Relaxed structures from a DFT study of As on Ga's site at the Ga core of the Lomer edge dislocation in GaAs (F-43m)

They can include metastable forms and reference structures, such as a clean host or a free molecule. Learned potentials proposed many of the starting structures, and made any amorphous part.

The defect in the dipole's cell (As281Ga279), relaxed in r2SCAN:
560
Lattice="19.9079 -20.1493 -2.0116 19.9108 20.1493 1.9971 0 0 16.0337" pbc="T T T"
Ga 19.878 -18.016 -0.008
As 21.945 -16.564 -0.008
As 18.027 -16.507 -0.008
Ga 24.433 -12.293 -0.009
Ga 20.433 -12.248 -0.008
Ga 16.539 -12.134 -0.006
Ga 12.63 -11.97 -0.005
As 26.52 -10.907 -0.01
As 22.453 -10.821 -0.009
As 10.617 -10.663 -0.004
As 14.634 -10.667 -0.006
As 18.528 -10.749 -0.006
Ga 8.632 -6.666 -0.004
Ga 12.597 -6.658 -0.006
Ga 16.494 -6.55 -0.005
Ga 20.37 -6.476 -0.008
Ga 24.381 -6.479 -0.01
Ga 28.468 -6.395 -0.011
Ga 32.575 -6.393 -0.012
As 10.611 -5.348 -0.005
As 6.723 -5.219 -0.007
As 14.5 -5.205 -0.002
As 18.36 -5.034 -0.007
As 22.325 -5.033 -0.009
As 26.36 -4.986 -0.011
As 34.681 -4.985 -0.013
As 30.52 -4.867 -0.012
Ga 9.39 -1.197 0.041
Ga 11.84 -1.171 0.021
Ga 5.424 -0.891 -0.012
Ga 1.474 -0.768 -0.007
Ga 15.694 -0.805 -0.008
Ga 19.711 -0.744 -0.009
Ga 23.74 -0.704 -0.01
Ga 37.287 -0.709 -0.015
Ga 27.823 -0.626 -0.011
Ga 33.213 -0.628 -0.013
As 19.505 -19.414 2.001
Ga 18.277 -15.094 1.997
Ga 22.238 -15.149 1.996
As 24.347 -13.764 1.983
As 20.317 -13.671 1.997
As 16.469 -13.511 1.999
Ga 18.526 -9.353 1.998
Ga 22.455 -9.373 1.995
Ga 26.503 -9.414 1.992
Ga 10.617 -9.32 2
Ga 14.623 -9.32 1.999
As 8.607 -8.006 2.001
As 12.621 -8 1.999
As 16.575 -7.922 1.998
As 20.473 -7.902 1.996
As 24.469 -7.942 1.994
As 28.514 -7.894 1.992
Ga 10.614 -4.022 2.001
Ga 6.827 -3.868 2.001
Ga 14.385 -3.836 1.999
Ga 18.164 -3.619 1.997
Ga 22.137 -3.6 1.995
Ga 26.224 -3.529 1.994
Ga 34.81 -3.531 1.992
Ga 30.517 -3.373 1.993
As 8.777 -2.52 2
As 12.426 -2.492 2.001
As 5.063 -2.261 2.003
As 16.121 -2.202 1.997
As 20.061 -2.15 1.997
As 24.068 -2.123 1.995
As 36.963 -2.128 1.991
As 28.224 -2.03 1.994
As 32.811 -2.031 1.992
As 7.951 1.884 2.004
Ga 3.871 2.035 2.004
Ga 13.218 2.045 1.998
Ga 17.28 2.108 1.997
Ga 21.239 2.144 1.996
Ga 25.15 2.204 1.996
Ga 35.89 2.202 1.99
Ga 28.794 2.682 1.993
Ga 32.25 2.681 1.992
As 10.965 3.116 1.999
As 6.001 3.402 2.002
As 15.172 3.503 1.998
As 19.176 3.594 1.997
As 23.103 3.641 1.996
As 26.779 3.938 1.994
As 34.265 3.939 1.992
As 30.523 4.282 1.993
Ga 8.608 7.68 2.001
Ga 12.669 7.722 2
Ga 16.731 7.869 1.998
Ga 20.717 7.904 1.996
Ga 24.606 8.014 1.995
Ga 28.516 8.178 1.994
As 10.624 9.219 2
As 14.652 9.273 1.999
As 18.703 9.341 1.997
As 22.62 9.403 1.995
As 26.51 9.48 1.994
Ga 24.639 13.589 1.993
Ga 16.756 13.674 1.998
Ga 20.759 13.664 1.994
As 18.809 15.114 1.996
As 22.766 15.098 1.99
Ga 10.776 4.614 3.944
Ga 19.925 -18.01 4.001
As 22.021 -16.57 4.001
As 18.057 -16.51 4.002
Ga 24.436 -12.301 3.991
Ga 20.433 -12.247 4.001
Ga 16.539 -12.133 4.003
Ga 12.63 -11.97 4.004
As 26.522 -10.913 3.989
As 22.456 -10.825 3.995
As 10.617 -10.662 4.005
As 14.634 -10.666 4.004
As 18.527 -10.748 4.002
Ga 8.632 -6.666 4.006
Ga 12.597 -6.658 4.005
Ga 16.494 -6.55 4.002
Ga 20.37 -6.477 4
Ga 24.381 -6.48 3.998
Ga 28.467 -6.395 3.996
Ga 32.574 -6.393 3.997
As 10.611 -5.348 4.006
As 6.722 -5.219 4.009
As 14.5 -5.205 4.001
As 18.36 -5.034 4
As 22.325 -5.034 4
As 26.36 -4.986 3.998
As 34.681 -4.985 3.997
As 30.52 -4.867 3.997
Ga 9.39 -1.196 3.959
Ga 11.84 -1.17 3.979
Ga 5.424 -0.891 4.018
Ga 1.474 -0.767 4.014
Ga 15.695 -0.805 4.003
Ga 19.712 -0.744 4.003
Ga 23.741 -0.704 4
Ga 37.287 -0.709 3.996
Ga 27.823 -0.626 3.999
Ga 33.213 -0.628 3.997
As 7.584 0.458 4.003
As 13.532 0.56 3.97
As 3.589 0.663 4.026
As 17.589 0.693 4.001
As 21.608 0.741 4.001
As 25.634 0.814 4.001
As 35.402 0.815 3.996
As 29.279 1.344 3.998
As 31.763 1.344 3.997
Ga 6.41 4.879 4.006
Ga 14.892 4.923 4.005
Ga 18.919 5.012 4.003
Ga 22.87 5.056 4.001
Ga 26.688 5.31 3.999
Ga 34.367 5.311 3.996
Ga 30.528 5.581 3.997
As 8.628 6.144 3.978
As 12.725 6.249 4.021
As 16.839 6.428 4.01
As 20.839 6.485 4.004
As 24.678 6.638 4
As 28.522 6.844 3.999
As 32.534 6.845 3.997
Ga 10.62 10.725 4.002
Ga 14.65 10.755 4.006
Ga 18.69 10.781 4.003
Ga 22.615 10.794 4
Ga 26.518 10.824 3.999
As 16.68 12.219 4.004
As 20.669 12.248 4.002
As 24.566 12.224 3.999
As 12.628 12.26 4.004
Ga 18.981 16.541 4.002
Ga 22.933 16.494 4.001
As 21.053 17.983 4.001
As 19.536 -19.408 6.007
Ga 18.281 -15.092 6.006
Ga 22.247 -15.143 6.005
As 20.32 -13.672 6.005
As 24.341 -13.748 6.001
As 16.47 -13.511 6.008
Ga 18.526 -9.353 6.006
Ga 22.457 -9.376 6.001
Ga 26.504 -9.418 5.997
Ga 10.617 -9.32 6.009
Ga 14.623 -9.32 6.008
As 8.608 -8.005 6.012
As 12.622 -8 6.009
As 16.575 -7.921 6.006
As 20.474 -7.903 6.003
As 24.47 -7.945 6
As 28.511 -7.894 6
Ga 10.604 -3.986 5.99
Ga 6.845 -3.847 6.005
Ga 14.378 -3.834 5.999
Ga 18.166 -3.622 6.006
Ga 22.139 -3.603 6.005
Ga 26.224 -3.53 6.003
Ga 34.811 -3.53 6.002
Ga 30.517 -3.373 6.002
As 8.774 -2.46 5.987
As 12.431 -2.471 5.985
As 5.079 -2.242 6.036
As 16.121 -2.206 6.003
As 20.061 -2.152 6.006
As 24.067 -2.124 6.004
As 36.968 -2.126 6.001
As 28.224 -2.03 6.003
As 32.813 -2.031 6.001
Ga 8.175 1.928 5.984
Ga 13.077 1.9 5.993
Ga 4.021 2.086 6.015
Ga 17.2 2.098 6.003
Ga 21.206 2.144 6.004
Ga 25.137 2.205 6.004
Ga 35.909 2.204 5.999
Ga 28.792 2.683 6.002
Ga 32.256 2.682 6
As 10.639 3.102 5.975
As 6.216 3.455 6.011
As 15.015 3.468 6.004
As 19.117 3.586 6.006
As 23.079 3.639 6.005
As 26.773 3.937 6.003
As 34.275 3.938 6.001
As 30.524 4.28 6.001
Ga 8.611 7.671 5.983
Ga 12.669 7.731 6.016
Ga 16.731 7.874 6.013
Ga 20.716 7.906 6.008
Ga 24.605 8.014 6.005
Ga 28.515 8.178 6.003
As 10.622 9.219 6.004
As 14.653 9.278 6.018
As 18.703 9.343 6.012
As 22.62 9.404 6.006
As 26.509 9.48 6.005
Ga 24.639 13.589 6.006
Ga 16.755 13.674 6.01
Ga 20.759 13.664 6.009
As 18.809 15.115 6.009
As 22.766 15.098 6.011
Ga 19.936 -18.005 8.01
As 22.031 -16.568 8.009
As 18.063 -16.51 8.009
Ga 24.428 -12.293 8.008
Ga 20.432 -12.247 8.009
Ga 16.538 -12.132 8.012
Ga 12.629 -11.97 8.012
As 26.513 -10.903 8.007
As 22.451 -10.82 8.008
As 10.616 -10.661 8.014
As 14.633 -10.664 8.014
As 18.526 -10.747 8.011
Ga 8.639 -6.657 8.011
Ga 12.591 -6.646 8.006
Ga 16.492 -6.548 8.008
Ga 20.372 -6.48 8.009
Ga 24.383 -6.485 8.007
Ga 28.466 -6.397 8.006
Ga 32.573 -6.394 8.006
As 10.609 -5.325 8
As 6.731 -5.208 8.011
As 14.499 -5.2 8.004
As 18.361 -5.036 8.009
As 22.326 -5.037 8.009
As 26.359 -4.988 8.007
As 34.682 -4.985 8.005
As 30.519 -4.868 8.006
Ga 9.404 -1.219 8.01
Ga 11.84 -1.221 8.01
Ga 5.541 -0.82 8.015
Ga 15.692 -0.818 8.009
Ga 1.52 -0.748 8.018
Ga 19.703 -0.745 8.009
Ga 23.736 -0.703 8.008
Ga 37.306 -0.705 8.003
Ga 27.822 -0.626 8.007
Ga 33.22 -0.626 8.005
As 7.743 0.535 7.998
As 13.499 0.535 8.009
As 3.659 0.688 8.02
As 17.57 0.696 8.009
As 21.597 0.743 8.009
As 25.629 0.815 8.009
As 35.417 0.816 8.003
As 29.281 1.343 8.006
As 31.767 1.345 8.005
Ga 10.624 4.611 7.997
Ga 6.401 4.905 8.016
Ga 14.843 4.907 8.008
Ga 18.895 5.009 8.01
Ga 22.859 5.056 8.009
Ga 26.684 5.31 8.007
Ga 34.368 5.311 8.005
Ga 30.527 5.581 8.006
As 8.586 6.192 8.008
As 12.659 6.204 8.007
As 16.805 6.412 8.011
As 20.823 6.48 8.01
As 24.671 6.636 8.008
As 28.519 6.843 8.007
As 32.534 6.844 8.006
Ga 10.614 10.724 8.009
Ga 14.649 10.756 8.019
Ga 18.69 10.783 8.016
Ga 22.616 10.795 8.011
Ga 26.519 10.824 8.009
As 16.68 12.221 8.017
As 20.67 12.249 8.015
As 24.567 12.223 8.011
As 12.626 12.259 8.013
Ga 18.987 16.544 8.014
Ga 22.946 16.504 8.019
As 21.062 17.987 8.018
As 19.536 -19.408 10.013
Ga 18.282 -15.093 10.014
Ga 22.247 -15.143 10.013
As 20.32 -13.672 10.013
As 24.341 -13.748 10.014
As 16.47 -13.512 10.015
Ga 22.456 -9.376 10.015
Ga 26.504 -9.418 10.016
Ga 10.618 -9.315 10.016
Ga 14.617 -9.311 10.015
Ga 18.523 -9.35 10.014
As 8.612 -7.997 10.018
As 12.617 -7.986 10.016
As 16.572 -7.916 10.015
As 20.473 -7.903 10.014
As 24.469 -7.945 10.014
As 28.511 -7.894 10.012
Ga 10.613 -4.009 10.017
Ga 6.848 -3.851 10.018
Ga 14.388 -3.848 10.016
Ga 18.167 -3.624 10.013
Ga 22.138 -3.603 10.012
Ga 26.224 -3.53 10.011
Ga 34.817 -3.529 10.008
Ga 30.519 -3.373 10.01
As 8.788 -2.49 10.017
As 12.44 -2.497 10.017
As 5.115 -2.211 10.02
As 16.121 -2.209 10.014
As 20.059 -2.151 10.013
As 24.066 -2.123 10.012
As 36.978 -2.124 10.007
As 28.224 -2.03 10.011
As 32.817 -2.03 10.009
Ga 8.187 1.917 10.019
Ga 13.066 1.909 10.015
Ga 4.042 2.098 10.021
Ga 17.192 2.098 10.013
Ga 21.201 2.145 10.013
Ga 25.134 2.205 10.012
Ga 35.914 2.205 10.007
Ga 28.792 2.682 10.01
Ga 32.257 2.682 10.009
As 10.625 3.1 10.017
As 6.232 3.461 10.019
As 15.006 3.468 10.015
As 19.109 3.585 10.014
As 23.075 3.638 10.013
As 26.772 3.935 10.011
As 34.277 3.936 10.009
As 30.525 4.28 10.01
Ga 8.603 7.697 10.018
Ga 12.638 7.699 10.016
Ga 16.715 7.862 10.015
Ga 20.709 7.902 10.014
Ga 24.603 8.014 10.013
Ga 28.515 8.178 10.011
As 10.618 9.223 10.017
As 14.632 9.257 10.016
As 18.691 9.334 10.015
As 22.616 9.401 10.013
As 26.508 9.479 10.013
Ga 24.649 13.597 10.011
Ga 16.761 13.68 10.017
Ga 20.766 13.67 10.018
As 18.815 15.119 10.018
As 22.776 15.104 10.022
Ga 19.925 -18.01 12.018
As 22.021 -16.57 12.016
As 18.057 -16.51 12.017
Ga 24.435 -12.301 12.024
Ga 20.432 -12.246 12.017
Ga 16.538 -12.131 12.017
Ga 12.63 -11.969 12.019
As 26.522 -10.913 12.024
As 22.456 -10.825 12.02
As 10.617 -10.661 12.019
As 14.633 -10.664 12.016
As 18.526 -10.746 12.017
Ga 8.638 -6.657 12.025
Ga 12.59 -6.646 12.026
Ga 16.492 -6.548 12.022
Ga 20.37 -6.478 12.017
Ga 24.381 -6.481 12.016
Ga 28.468 -6.396 12.015
Ga 32.576 -6.394 12.012
As 10.608 -5.325 12.035
As 6.73 -5.209 12.025
As 14.499 -5.201 12.027
As 18.36 -5.035 12.018
As 22.325 -5.035 12.016
As 26.36 -4.987 12.015
As 34.683 -4.986 12.011
As 30.521 -4.868 12.013
Ga 9.404 -1.219 12.024
Ga 11.84 -1.221 12.025
Ga 5.541 -0.82 12.025
Ga 15.691 -0.818 12.019
Ga 1.52 -0.748 12.024
Ga 19.703 -0.745 12.017
Ga 23.736 -0.703 12.016
Ga 37.305 -0.705 12.011
Ga 27.822 -0.626 12.015
Ga 33.22 -0.626 12.013
As 7.743 0.535 12.041
As 13.499 0.535 12.021
As 3.659 0.688 12.021
As 17.57 0.696 12.018
As 21.597 0.743 12.016
As 25.629 0.815 12.016
As 35.417 0.816 12.011
As 29.281 1.343 12.014
As 31.767 1.345 12.013
Ga 10.624 4.612 12.036
Ga 6.401 4.905 12.022
Ga 14.843 4.907 12.022
Ga 18.895 5.009 12.018
Ga 22.859 5.055 12.017
Ga 26.684 5.309 12.015
Ga 34.368 5.311 12.013
Ga 30.527 5.58 12.014
As 8.586 6.192 12.027
As 12.66 6.204 12.026
As 16.805 6.411 12.019
As 20.823 6.479 12.017
As 24.671 6.635 12.015
As 28.519 6.842 12.015
As 32.534 6.844 12.013
Ga 10.614 10.724 12.025
Ga 14.649 10.755 12.013
Ga 18.69 10.781 12.015
Ga 22.62 10.797 12.015
Ga 26.524 10.83 12.015
As 16.68 12.219 12.015
As 20.67 12.245 12.016
As 24.571 12.228 12.015
As 12.626 12.258 12.02
Ga 19 16.55 12.019
Ga 22.974 16.526 12.018
As 21.081 17.997 12.018
As 19.505 -19.415 14.018
Ga 18.277 -15.093 14.021
Ga 22.237 -15.149 14.021
As 24.347 -13.764 14.032
As 20.317 -13.67 14.02
As 16.468 -13.509 14.021
Ga 18.526 -9.353 14.023
Ga 22.455 -9.373 14.021
Ga 26.503 -9.414 14.021
Ga 10.618 -9.32 14.025
Ga 14.623 -9.32 14.022
As 8.608 -8.005 14.025
As 12.622 -8 14.023
As 16.575 -7.922 14.025
As 20.473 -7.902 14.022
As 24.469 -7.942 14.02
As 28.514 -7.894 14.019
Ga 10.604 -3.986 14.044
Ga 6.845 -3.848 14.031
Ga 14.377 -3.834 14.033
Ga 18.165 -3.621 14.022
Ga 22.138 -3.602 14.02
Ga 26.224 -3.53 14.019
Ga 34.812 -3.531 14.015
Ga 30.518 -3.373 14.017
As 8.773 -2.46 14.047
As 12.43 -2.472 14.049
As 5.079 -2.243 14.004
As 16.12 -2.205 14.026
As 20.06 -2.151 14.021
As 24.067 -2.124 14.02
As 36.968 -2.127 14.013
As 28.225 -2.03 14.018
As 32.813 -2.031 14.016
Ga 13.077 1.9 14.037
Ga 4.021 2.085 14.026
Ga 17.2 2.098 14.024
Ga 21.206 2.144 14.021
Ga 25.137 2.204 14.021
Ga 35.909 2.204 14.015
Ga 28.792 2.682 14.018
Ga 32.256 2.682 14.018
As 6.216 3.455 14.026
As 15.015 3.467 14.026
As 19.116 3.585 14.022
As 23.079 3.638 14.021
As 26.773 3.936 14.019
As 34.275 3.937 14.017
As 30.524 4.28 14.018
Ga 12.669 7.731 14.017
Ga 16.73 7.872 14.017
Ga 20.717 7.905 14.019
Ga 24.607 8.015 14.018
Ga 28.517 8.179 14.018
As 10.622 9.218 14.03
As 14.653 9.277 14.014
As 18.703 9.341 14.018
As 22.621 9.403 14.018
As 26.511 9.481 14.017
Ga 24.648 13.595 14.021
Ga 16.758 13.674 14.02
Ga 20.764 13.667 14.017
As 18.813 15.115 14.019
As 22.774 15.102 14.012
Ga 8.175 1.928 14.054
As 10.64 3.102 14.059
Ga 8.611 7.671 14.052
As 7.585 0.459 16.036
As 3.589 0.663 16.016
As 17.589 0.693 16.026
As 21.608 0.741 16.024
As 25.634 0.814 16.024
As 35.402 0.815 16.018
As 29.279 1.343 16.023
As 31.764 1.344 16.021
Ga 6.41 4.879 16.032
Ga 14.892 4.922 16.025
Ga 18.919 5.011 16.025
Ga 22.87 5.056 16.025
Ga 26.689 5.31 16.023
Ga 34.367 5.311 16.021
Ga 30.528 5.582 16.022
As 12.726 6.249 16.011
As 16.839 6.427 16.02
As 20.839 6.485 16.023
As 24.678 6.638 16.023
As 28.522 6.845 16.022
As 32.534 6.846 16.02
Ga 10.62 10.725 16.032
Ga 14.65 10.754 16.026
Ga 18.691 10.781 16.024
Ga 22.616 10.794 16.023
Ga 26.52 10.824 16.023
As 16.68 12.219 16.026
As 20.67 12.247 16.022
As 24.567 12.223 16.022
As 12.629 12.26 16.029
Ga 18.986 16.542 16.023
Ga 22.946 16.503 16.015
As 21.061 17.986 16.017
As 13.532 0.56 16.059
Ga 10.777 4.615 16.09
As 8.628 6.144 16.057
